DFT results

Calculations on TiSiP2I2 in Pm (at 1 GPa) with r2SCAN+D3(BJ) yield a mean atomic volume of 25.0 Å3/atom.